Simulation summary

Ag2NiSn, (100) film, about 9 Å thick (on the ordered crystal's own axes), with Co for the outermost Ni / DFT-PBE / magnetic moment 0.2 μB per atom
NiAg (P-6m2) / DFT-r2SCAN (remark: doubtful) / magnetic moment 0.2 μB per atom
Ni3Pd, (111) film, about 8 Å thick, with Au for the outermost Ni / DFT-r2SCAN (remark: doubtful) / magnetic moment 0.3 μB per atom
BaCuCoAs2 (I-4m2) / DFT-PBE / magnetic moment 0.2 μB per atom
TiCrN2 (P4/mmm), (110) facet, 4.2 Å film / DFT-PBE / magnetic moment 0.7 μB per atom
Mn4Sb3As (P-6m2) / PW91 / magnetic moment 1.6 μB per atom
TiFeCl6 (R3) / r2SCAN+rVV10 / magnetic moment 0.5 μB per atom
Sc2VN3, film with its surfaces parallel to the (10-10) planes, about 8 Å thick ({211} on the underlying cubic axes), with In for the outermost Sc / DFT-PBE / magnetic moment 0.1 μB per atom
CoCu2 (C2/m) / DFT-PBEsol / magnetic moment 0.5 μB per atom
SmPd2Ga2 (I4/mmm) / DFT (LDA) / magnetic moment 1.2 μB per atom
TiTaO4 (I41md), (110) facet, 9.5 Å film / HSEsol / magnetic moment 0.2 μB per atom
Ni (nickel) / DFT-PBE / magnetic moment 0.6 μB per atom; vs experimental value: saturation moment per atom 0.6 μB (bulk value)
NiGaS2Br2 (Pmm2) / rVV10 (remark: doubtful) / magnetic moment 0.0 μB per atom
CrPtTe2 (P-3m1), (11-20) facet, 6.2 Å film / WC / magnetic moment 0.8 μB per atom
PdNi (Pmmn) / vdW-DF-cx / magnetic moment 0.5 μB per atom
CoFe, film with its surfaces parallel to the (110) planes, about 10 Å thick, with Mo for the outermost Fe / DFT-PBEsol / magnetic moment 1.5 μB per atom
bcc elemental iron, (111) facet, 7.2 Å film / DFT-PBEsol / magnetic moment 2.4 μB per atom
Rh2Cu (I4/mcm), (101) facet, 3.7 Å film / DFT-PBE / magnetic moment 0.0 μB per atom
CuO (copper(II) oxide), film with its surfaces parallel to the (101) planes, about 8 Å thick, with Se for the outermost O / PBE+U (remark: doubtful: the cells may be in different spin or electronic states, so their differences needn't come from the stated change) / magnetic moment 0.0 μB per atom
VP (vanadium monophosphide), film with its surfaces parallel to the (10-10) planes, about 8 Å thick, with As for the outermost P / DFT-PBEsol (remark: doubtful) / magnetic moment 0.1 μB per atom
Bi2FeAlO6 (R3) / DFT-PBE / magnetic moment 0.5 μB per atom
GdVO4 (gadolinium orthovanadate) (I41/amd) / LAK / magnetic moment 1.2 μB per atom
CrVO3 (R3c) / DFT-r2SCAN (remark: not the ground state) / magnetic moment 1.0 μB per atom
Ti2Cl3I3 (Pm) / PBE+D3(BJ) / magnetic moment 0.0 μB per atom
VCoCu (I4mm), (100) facet, 6.0 Å film / DFT-PBE / magnetic moment 0.4 μB per atom
FeW (Pm-3m) / DFT-PBE / magnetic moment 0.9 μB per atom
CoAl2 (P-3m1), (10-10) surface, 4.8 Å film / DFT-PBE / magnetic moment 0.5 μB per atom
Co2TiSnO6 (R3) / PBE+rVV10L / magnetic moment 0.6 μB per atom
Y3HoN4 (Pm-3m) / DFT-PBE / magnetic moment 0.5 μB per atom
Fe3Co2Ni (Cmmm), (010) facet, 5.8 Å film / r2SCAN+rVV10 / magnetic moment 2.2 μB per atom
FeRu2Co3Ni6 (Cm) / AM05 / magnetic moment 0.8 μB per atom
Pd2Co3 (C2/m) / DFT-PBE / magnetic moment 1.2 μB per atom